Calculated properties

Compound & Method & Remark & Electron Schottky barrier [eV] & Hole Schottky barrier [eV] \\
\hline
film of Pd2Si on O-terminated diamond(111) & r²SCAN with HSE06 band edges & this method failed its lab check & 3.73 & 1.56 \\